Relaxed structures from a DFT study of Re on Mg's site in MgO (Fm-3m)

They can include metastable forms and reference structures, such as a clean host or a free molecule. Learned potentials proposed many of the starting structures, and made any amorphous part.

A periodic cell (Mg79O80Re, net moment 1 μB), relaxed in DD-r2SCAN (33.3% exact exchange):
160
Lattice="4.1658 8.3316 -8.3316 8.3316 8.3316 4.1658 8.3316 -8.3316 4.1658" pbc="T T T"
Mg 4.164 8.315 -8.314
O 8.318 4.174 -6.249
Mg 4.163 6.246 -6.244
Mg 8.328 6.249 -6.249
O 6.244 6.253 -6.249
Mg 6.248 8.334 -6.247
O 8.329 8.332 -6.248
O 8.319 2.083 -4.158
Mg 10.407 2.083 -4.175
Mg 4.167 4.165 -4.162
O 6.247 4.168 -4.165
Mg 8.328 4.165 -4.168
O 10.417 4.163 -4.168
O 4.164 6.248 -4.164
Mg 6.247 6.25 -4.165
O 8.331 6.248 -4.166
Mg 10.412 6.25 -4.167
O 12.495 6.253 -4.162
O 6.247 8.332 -4.165
Mg 8.33 8.329 -4.168
O 10.413 8.332 -4.166
Mg 12.496 8.334 -4.163
O 8.331 10.415 -4.167
Mg 10.416 10.415 -4.166
O 12.496 10.415 -4.165
O 10.413 12.497 -4.166
Mg 12.496 12.496 -4.163
O 12.495 14.576 -4.162
O 12.496 2.083 -4.102
Mg 12.496 4.182 -4.148
O 8.332 -0.001 -2.083
Mg 10.412 0.002 -2.081
O 12.495 -0.002 -2.077
O 2.202 2.083 -2.081
Mg 4.197 2.083 -2.08
O 6.253 2.083 -2.079
Mg 8.33 2.083 -2.083
O 10.41 2.083 -2.079
Mg 12.495 2.083 -2.062
O 14.581 2.083 -2.079
O 4.177 4.174 -2.081
Mg 6.251 4.17 -2.082
O 8.332 4.167 -2.083
Mg 10.412 4.164 -2.081
O 12.495 4.168 -2.077
Mg 14.58 4.164 -2.081
O 16.661 4.166 -2.083
Mg 8.331 6.246 -2.086
O 10.413 6.249 -2.082
O 14.576 6.245 -2.083
Mg 16.66 6.249 -2.083
O 6.251 6.253 -2.081
Mg 12.495 6.251 -2.078
O 8.331 8.33 -2.087
Mg 10.415 8.334 -2.083
O 12.495 8.331 -2.08
Mg 14.575 8.327 -2.082
O 16.649 8.323 -2.083
Mg 8.331 10.415 -2.102
O 10.417 10.415 -2.085
Mg 12.496 10.415 -2.081
O 14.573 10.415 -2.084
Mg 16.629 10.415 -2.083
Mg 10.415 12.496 -2.083
O 12.495 12.498 -2.08
Mg 14.575 12.502 -2.082
O 10.409 -4.168 0.004
Mg 6.246 -2.082 0.003
O 8.331 -2.079 -0.002
Mg 10.415 -2.082 0.004
O 2.077 0.003 -0.002
Mg 4.167 0.001 0
O 6.251 -0.001 0.002
Mg 8.331 0.002 -0.001
O 10.413 0 0.002
Mg 12.496 -0.002 0.004
Mg 2.087 2.083 -0.009
O 4.177 2.083 0.01
Mg 6.251 2.083 0.005
O 8.33 2.083 0.001
Mg 10.411 2.083 0.003
O 12.495 2.083 0.004
Mg 14.579 2.083 0.001
Mg 4.167 4.165 0
O 6.251 4.167 0.002
Mg 8.331 4.164 -0.001
O 10.413 4.166 0.002
Mg 12.496 4.168 0.004
O 14.579 4.166 0.001
Mg 16.662 4.168 -0.002
Mg 6.246 6.248 0.003
O 8.331 6.245 -0.002
Mg 10.415 6.248 0.003
O 12.496 6.249 0.002
Mg 14.579 6.248 0.001
O 16.662 6.249 0
Mg 18.743 6.248 -0.001
Mg 8.331 8.315 -0.015
O 10.409 8.334 0.004
Mg 12.499 8.333 0.004
O 14.579 8.329 0.001
Mg 16.66 8.333 -0.002
O 18.749 8.334 -0.002
Mg 10.419 10.415 0.011
O 12.508 10.415 -0.005
Mg 14.579 10.415 0.001
Mg 6.242 -4.175 2.084
Mg 10.419 -4.175 2.084
O 8.33 -4.103 2.084
O 6.245 -2.079 2.084
Mg 8.33 -2.062 2.084
O 10.416 -2.079 2.084
Mg 12.498 -2.083 2.085
Mg 6.245 0.001 2.084
O 8.33 0.003 2.084
Mg 10.415 0.001 2.084
O 12.497 0 2.085
Mg 14.578 0.002 2.083
Mg 4.165 2.083 2.083
O 6.249 2.083 2.086
Mg 8.33 2.083 2.084
O 10.411 2.083 2.082
Mg 12.496 2.083 2.085
O 14.577 2.083 2.081
Mg 6.245 4.165 2.084
O 8.33 4.163 2.084
Mg 10.415 4.165 2.084
O 12.497 4.166 2.085
Mg 14.578 4.164 2.083
O 16.663 4.168 2.079
O 6.245 6.245 2.084
Mg 8.33 6.228 2.084
O 10.416 6.245 2.084
Mg 12.498 6.249 2.085
O 14.582 6.245 2.085
O 18.745 6.249 2.084
Mg 16.663 6.251 2.08
O 8.33 8.269 2.084
Mg 10.419 8.341 2.084
O 12.509 8.323 2.085
Mg 14.583 8.327 2.084
O 16.662 2.083 4.104
O 10.409 -4.169 4.164
Mg 10.414 -2.082 4.165
O 12.496 -2.083 4.167
O 10.41 -0.001 4.166
Mg 12.493 0.001 4.168
O 14.583 0.003 4.17
Mg 10.409 2.083 4.163
O 12.484 2.083 4.158
Mg 14.574 2.083 4.176
O 10.41 4.167 4.166
Mg 12.493 4.165 4.168
O 14.583 4.163 4.17
Mg 16.662 4.182 4.15
Mg 10.414 6.248 4.165
O 12.496 6.249 4.167
Mg 14.573 0.01 6.249
O 14.459 2.083 6.249
Re 16.662 2.083 6.25

A periodic cell (Mg79O80Re, charge +2, net moment 3 μB), relaxed in r2SCAN:
160
Lattice="4.2038 8.4076 -8.4076 8.4076 8.4076 4.2038 8.4076 -8.4076 4.2038" pbc="T T T"
O 8.406 4.204 -6.305
Mg 4.202 6.255 -6.255
O 6.29 6.319 -6.319
Mg 6.354 8.408 -6.256
Re 12.61 0 -4.203
O 12.61 2.044 -4.203
O 8.41 2.092 -4.203
Mg 10.458 2.153 -4.203
Mg 4.202 4.195 -4.194
O 6.301 4.206 -4.206
Mg 8.397 4.213 -4.204
O 10.519 4.2 -4.204
Mg 12.61 4.259 -4.203
O 4.202 6.316 -4.207
Mg 6.308 6.301 -4.194
O 8.403 6.307 -4.209
Mg 10.507 6.314 -4.204
O 12.61 6.313 -4.203
O 6.292 8.408 -4.209
Mg 8.415 8.408 -4.197
O 10.506 8.408 -4.207
Mg 12.61 8.408 -4.203
O 8.403 10.508 -4.209
Mg 10.507 10.501 -4.204
O 12.61 10.502 -4.203
O 10.519 12.615 -4.204
Mg 12.61 12.556 -4.203
O 12.61 14.771 -4.203
O 12.61 0 -2.159
Mg 6.304 0 -2.101
O 8.412 0 -2.114
Mg 10.459 0 -2.052
O 2.086 2.089 -2.086
Mg 4.212 2.107 -2.104
O 6.304 2.101 -2.101
Mg 8.397 2.107 -2.098
O 10.523 2.089 -2.116
O 14.698 2.089 -2.115
Mg 12.61 2.153 -2.051
O 4.2 4.202 -2.097
Mg 6.304 4.204 -2.101
O 8.409 4.202 -2.105
Mg 10.504 4.214 -2.098
O 12.609 4.2 -2.112
Mg 14.715 4.214 -2.096
O 16.814 4.204 -2.101
O 6.304 6.307 -2.101
Mg 8.406 6.303 -2.109
O 10.506 6.306 -2.102
Mg 12.609 6.314 -2.1
O 14.711 6.306 -2.099
Mg 16.804 6.302 -2.105
O 8.404 8.408 -2.11
Mg 10.512 8.408 -2.11
O 12.606 8.408 -2.099
Mg 14.703 8.408 -2.105
O 16.819 8.408 -2.088
Mg 8.406 10.512 -2.109
O 10.506 10.509 -2.102
Mg 12.609 10.501 -2.1
O 14.711 10.509 -2.099
Mg 16.804 10.513 -2.105
Mg 10.504 12.601 -2.098
O 12.609 12.615 -2.111
Mg 14.715 12.601 -2.096
Mg 8.407 8.408 -0.052
O 10.508 -4.204 0.001
Mg 6.312 -2.104 0.001
O 8.412 -2.101 -0.003
Mg 10.504 -2.106 0.011
O 2.043 0 0.001
Mg 4.256 0 0.002
O 6.313 0 -0.001
Mg 8.401 0 0.01
O 10.521 0 -0.004
O 4.199 2.092 0.001
Mg 6.312 2.104 0.001
O 8.412 2.101 -0.003
Mg 10.504 2.106 0.011
O 12.61 2.092 -0.003
Mg 14.715 2.107 0.01
Mg 2.151 2.153 0.001
Mg 4.212 4.213 0.002
O 6.308 4.206 0.004
Mg 8.407 4.195 -0.008
O 10.508 4.204 0.001
Mg 12.61 4.213 0.01
O 14.708 4.202 -0.002
Mg 16.805 4.195 0
Mg 6.301 6.301 -0.008
O 8.407 6.316 0.005
Mg 10.512 6.302 -0.009
O 12.604 6.307 0.004
Mg 14.704 6.303 0.001
O 16.818 6.316 0
Mg 18.866 6.255 0.001
O 10.495 8.408 0.006
Mg 12.616 8.408 -0.008
O 14.703 8.408 0.003
Mg 16.761 8.408 0
O 18.974 8.408 0.001
Mg 10.512 10.513 -0.009
O 12.604 10.508 0.004
Mg 14.704 10.512 0.001
Mg 12.609 0 0.054
Mg 6.302 -4.193 2.098
O 8.408 -4.207 2.113
Mg 10.513 -4.193 2.1
Mg 4.213 -2.106 2.107
O 6.306 -2.101 2.101
Mg 8.408 -2.093 2.101
O 10.51 -2.101 2.104
Mg 12.61 -2.104 2.111
O 4.198 0 2.09
Mg 6.313 0 2.106
O 8.41 0 2.1
Mg 10.505 0 2.111
O 12.612 0 2.112
Mg 14.712 0 2.103
Mg 4.213 2.106 2.107
O 6.306 2.102 2.101
Mg 8.408 2.093 2.101
O 10.51 2.102 2.104
Mg 12.61 2.104 2.111
O 14.712 2.101 2.103
Mg 6.302 4.193 2.098
O 8.408 4.207 2.113
Mg 10.513 4.193 2.1
O 12.607 4.205 2.107
Mg 14.712 4.204 2.103
O 16.817 4.205 2.099
O 6.319 6.319 2.117
Mg 8.407 6.255 2.053
O 10.494 6.319 2.117
Mg 12.619 6.301 2.1
O 14.712 6.307 2.103
Mg 16.805 6.301 2.106
O 18.93 6.319 2.088
Mg 10.557 8.408 2.054
O 12.604 8.408 2.116
O 8.406 8.408 2.16
O 10.498 -4.207 4.206
Mg 10.51 -2.093 4.206
O 12.614 -2.1 4.211
O 10.511 0 4.209
Mg 12.601 0 4.199
O 14.725 0 4.211
Mg 10.51 2.093 4.206
O 12.614 2.101 4.211
Mg 14.709 2.107 4.196
O 16.815 2.092 4.208
O 10.498 4.207 4.206
Mg 12.619 4.195 4.205
O 14.716 4.202 4.207
Mg 16.815 4.213 4.195
Mg 10.558 6.255 4.205
O 12.606 6.316 4.205
Mg 14.663 0 6.257
O 14.726 2.089 6.321
Mg 16.814 2.153 6.257

A periodic cell (Mg79O80Re, charge +1, net moment 2 μB), relaxed in r2SCAN:
160
Lattice="4.2038 8.4076 -8.4076 8.4076 8.4076 4.2038 8.4076 -8.4076 4.2038" pbc="T T T"
Mg 4.203 8.384 -8.364
Mg 4.203 6.301 -6.298
O 6.302 6.308 -6.307
Mg 8.4 6.31 -6.306
Mg 6.308 8.408 -6.299
O 8.405 2.102 -4.205
Mg 10.492 2.102 -4.186
O 12.61 2.102 -4.166
Mg 4.21 4.204 -4.206
O 6.305 4.204 -4.203
Mg 8.401 4.204 -4.201
O 10.517 4.197 -4.212
Mg 12.61 4.227 -4.16
O 4.201 6.303 -4.2
Mg 6.305 6.306 -4.203
O 8.409 6.303 -4.207
Mg 10.506 6.309 -4.202
O 6.305 8.407 -4.203
Mg 8.408 8.405 -4.208
O 10.51 8.406 -4.206
Mg 12.61 8.411 -4.203
O 8.408 10.51 -4.208
Mg 10.512 10.51 -4.208
O 10.51 12.613 -4.206
Mg 12.61 12.608 -4.203
Mg 6.31 -0.002 -2.101
O 8.41 -0.001 -2.102
Mg 10.505 0 -2.094
O 12.61 0.002 -2.096
O 2.139 2.102 -2.101
Mg 4.237 2.102 -2.1
O 6.31 2.102 -2.1
Mg 8.405 2.102 -2.097
O 10.51 2.102 -2.098
Mg 12.609 2.102 -2.068
O 14.711 2.102 -2.1
O 4.208 4.202 -2.1
Mg 6.31 4.206 -2.101
O 8.41 4.205 -2.102
Mg 10.505 4.204 -2.094
O 12.61 4.202 -2.096
Mg 14.715 4.204 -2.095
O 6.308 6.308 -2.099
Mg 8.408 6.301 -2.108
O 10.509 6.306 -2.101
Mg 12.61 6.31 -2.094
O 14.709 6.303 -2.103
Mg 16.808 6.301 -2.102
Mg 6.302 8.408 -2.108
O 8.408 8.409 -2.106
Mg 10.513 8.408 -2.109
O 12.608 8.406 -2.101
Mg 14.707 8.405 -2.102
O 16.809 8.409 -2.103
Mg 8.408 10.51 -2.135
O 10.508 10.51 -2.104
Mg 12.613 10.51 -2.105
O 14.707 10.51 -2.102
Mg 16.781 10.51 -2.103
Mg 10.513 12.612 -2.108
O 12.608 12.613 -2.101
Mg 14.707 12.614 -2.102
O 16.81 12.61 -2.103
O 10.5 -4.211 0.009
Mg 6.304 -2.098 -0.002
O 8.408 -2.109 0.008
Mg 10.512 -2.098 -0.001
O 2.093 0.007 -0.008
Mg 4.21 0 0.005
O 6.308 -0.002 0.001
Mg 8.407 0.004 0
O 10.508 -0.002 0.003
Mg 12.61 -0.002 0.006
Mg 2.118 2.102 0.018
O 4.206 2.102 0
Mg 6.31 2.102 0.004
O 8.408 2.102 0.001
Mg 10.505 2.102 0.006
O 12.61 2.102 0.006
Mg 14.713 2.102 0.001
Mg 4.21 4.204 0.005
O 6.308 4.206 0.001
Mg 8.407 4.2 0
O 10.508 4.206 0.003
Mg 12.61 4.206 0.006
O 14.713 4.204 0.001
Mg 16.815 4.206 -0.005
Mg 6.304 6.302 -0.002
O 8.408 6.313 0.008
Mg 10.512 6.302 -0.001
O 12.609 6.308 0.004
Mg 14.713 6.306 0.001
O 16.817 6.308 -0.003
Mg 18.914 6.302 0.002
Mg 8.407 8.384 -0.043
O 10.5 8.414 0.009
Mg 12.617 8.408 -0.002
O 14.713 8.407 0.001
Mg 16.808 8.408 0.003
O 18.925 8.414 -0.008
Mg 10.526 10.51 -0.016
O 12.612 10.51 0.002
Mg 14.713 10.51 0.001
Mg 6.262 -4.181 2.102
O 8.407 -4.241 2.102
Mg 10.552 -4.181 2.103
O 6.313 -2.109 2.101
Mg 8.407 -2.07 2.102
O 10.501 -2.109 2.103
Mg 12.618 -2.097 2.103
O 4.203 -0.001 2.1
Mg 6.305 0.004 2.102
O 8.407 0.001 2.102
Mg 10.509 0.004 2.103
O 12.611 -0.001 2.105
Mg 4.207 2.102 2.105
O 6.305 2.102 2.102
Mg 8.407 2.102 2.102
O 10.508 2.102 2.103
Mg 12.607 2.102 2.1
O 14.714 2.102 2.101
Mg 6.305 4.2 2.102
O 8.407 4.203 2.102
Mg 10.509 4.2 2.103
O 12.611 4.205 2.105
Mg 14.71 4.204 2.096
O 16.816 4.202 2.097
O 6.313 6.313 2.101
Mg 8.407 6.274 2.102
O 10.501 6.313 2.103
Mg 12.618 6.301 2.103
O 14.716 6.303 2.104
Mg 16.815 6.31 2.095
O 18.916 6.306 2.102
O 8.407 8.445 2.102
Mg 10.552 8.384 2.103
O 12.616 8.409 2.104
O 10.5 -4.211 4.196
O 8.406 -2.109 4.196
Mg 10.51 -2.098 4.207
O 12.611 -2.102 4.204
O 10.506 -0.002 4.204
Mg 12.604 0 4.2
O 14.721 0.007 4.213
O 8.406 2.102 4.204
Mg 10.504 2.102 4.201
O 12.608 2.102 4.205
Mg 14.696 2.102 4.187
O 16.815 2.102 4.167
O 10.506 4.206 4.204
Mg 12.604 4.204 4.2
O 14.721 4.197 4.213
Mg 16.815 4.227 4.161
O 8.406 6.313 4.196
Mg 10.51 6.302 4.207
O 12.611 6.306 4.204
O 12.61 -4.202 6.304
Mg 14.67 -0.023 6.306
O 14.675 2.102 6.306
Re 16.815 2.102 6.306

A periodic cell (Mg79O80Re, net moment 1 μB), relaxed in r2SCAN:
160
Lattice="4.2038 8.4076 -8.4076 8.4076 8.4076 4.2038 8.4076 -8.4076 4.2038" pbc="T T T"
Mg 4.203 8.393 -8.392
O 8.394 4.212 -6.306
Mg 4.202 6.304 -6.302
O 6.302 6.31 -6.306
Mg 6.306 8.41 -6.305
O 8.395 2.102 -4.197
Mg 10.505 2.102 -4.216
Mg 4.205 4.202 -4.2
O 6.305 4.207 -4.203
Mg 8.405 4.202 -4.207
O 10.513 4.201 -4.206
Mg 12.61 4.219 -4.188
O 4.203 6.305 -4.203
Mg 6.305 6.307 -4.203
O 8.407 6.305 -4.204
Mg 10.507 6.306 -4.206
O 12.61 6.309 -4.202
O 6.305 8.408 -4.203
Mg 8.407 8.405 -4.206
O 10.509 8.408 -4.204
Mg 12.61 8.41 -4.201
O 8.408 10.51 -4.206
Mg 10.511 10.51 -4.205
O 10.509 12.611 -4.204
Mg 12.61 12.61 -4.201
O 12.61 14.71 -4.202
O 12.61 2.102 -4.14
O 8.409 -0.001 -2.103
Mg 10.507 0.002 -2.101
O 12.61 -0.001 -2.097
O 2.225 2.102 -2.101
Mg 4.238 2.102 -2.1
O 6.311 2.102 -2.099
Mg 8.407 2.102 -2.103
O 10.506 2.102 -2.098
Mg 12.61 2.102 -2.08
O 14.714 2.102 -2.099
O 4.216 4.212 -2.1
Mg 6.309 4.209 -2.101
O 8.409 4.205 -2.103
Mg 10.507 4.202 -2.101
O 12.61 4.205 -2.097
Mg 14.713 4.201 -2.101
O 6.308 6.31 -2.1
Mg 8.408 6.304 -2.105
O 10.509 6.306 -2.101
Mg 12.61 6.308 -2.098
O 14.709 6.302 -2.103
O 8.408 8.406 -2.105
Mg 10.51 8.41 -2.102
O 12.609 8.407 -2.1
Mg 14.708 8.403 -2.102
O 16.802 8.4 -2.102
Mg 8.408 10.51 -2.123
O 10.512 10.51 -2.104
Mg 12.61 10.51 -2.1
O 14.706 10.51 -2.104
Mg 16.78 10.51 -2.103
Mg 10.51 12.609 -2.102
O 12.609 12.613 -2.1
Mg 14.708 12.616 -2.102
O 10.505 -4.206 0.003
Mg 6.304 -2.102 0.003
O 8.408 -2.099 -0.001
Mg 10.51 -2.101 0.003
O 2.097 0.003 -0.002
Mg 4.206 0.001 -0.001
O 6.308 -0.001 0.001
Mg 8.408 0.002 -0.002
O 10.509 0 0.001
Mg 12.611 -0.002 0.004
Mg 2.105 2.102 -0.012
O 4.216 2.102 0.009
Mg 6.309 2.102 0.004
O 8.407 2.102 0.001
Mg 10.506 2.102 0.002
O 12.61 2.102 0.003
Mg 14.713 2.102 0.001
Mg 4.206 4.203 -0.001
O 6.308 4.205 0.001
Mg 8.408 4.202 -0.002
O 10.509 4.204 0.001
Mg 12.611 4.206 0.004
O 14.713 4.203 0.001
Mg 16.815 4.206 -0.003
Mg 6.304 6.306 0.003
O 8.408 6.302 -0.001
Mg 10.51 6.305 0.003
O 12.61 6.306 0.001
Mg 14.713 6.305 0.001
O 16.815 6.306 0
Mg 18.915 6.305 -0.002
Mg 8.407 8.393 -0.014
O 10.505 8.41 0.003
Mg 12.613 8.409 0.004
O 14.713 8.405 0.001
Mg 16.812 8.409 -0.003
O 18.92 8.41 -0.002
Mg 10.513 10.51 0.014
O 12.622 10.51 -0.006
Mg 14.713 10.51 0.001
Mg 6.301 -4.216 2.102
Mg 10.513 -4.216 2.103
O 8.407 -4.141 2.102
Mg 4.202 -2.102 2.101
O 6.303 -2.099 2.102
Mg 8.407 -2.08 2.102
O 10.511 -2.099 2.103
Mg 12.612 -2.102 2.104
O 4.202 0 2.102
Mg 6.303 0.001 2.102
O 8.407 0.003 2.102
Mg 10.511 0.001 2.103
O 12.612 0 2.103
Mg 14.712 0.002 2.102
Mg 4.203 2.102 2.101
O 6.307 2.102 2.105
Mg 8.407 2.102 2.102
O 10.507 2.102 2.1
Mg 12.611 2.102 2.104
O 14.711 2.102 2.1
Mg 6.303 4.203 2.102
O 8.407 4.201 2.102
Mg 10.511 4.203 2.103
O 12.612 4.204 2.103
Mg 14.712 4.201 2.102
O 16.816 4.205 2.098
O 6.303 6.303 2.102
Mg 8.407 6.284 2.102
O 10.511 6.303 2.103
Mg 12.612 6.306 2.104
O 14.716 6.302 2.104
Mg 16.816 6.308 2.099
O 18.916 6.306 2.102
O 8.407 8.345 2.102
Mg 10.513 8.42 2.103
O 12.624 8.4 2.103
Mg 14.717 8.403 2.103
O 16.815 2.102 4.141
O 10.504 -4.207 4.201
Mg 10.51 -2.102 4.202
O 12.611 -2.102 4.204
O 10.505 -0.001 4.203
Mg 12.608 0.001 4.206
O 14.717 0.003 4.207
O 8.407 2.102 4.204
Mg 10.505 2.102 4.2
O 12.598 2.102 4.196
Mg 14.709 2.102 4.217
O 10.505 4.205 4.203
Mg 12.608 4.203 4.206
O 14.717 4.201 4.207
Mg 16.815 4.219 4.19
Mg 10.51 6.306 4.202
O 12.611 6.306 4.204
O 12.61 -4.204 6.305
Mg 12.609 -2.102 6.305
Mg 14.709 0.012 6.306
O 14.589 2.102 6.306
Re 16.815 2.102 6.306
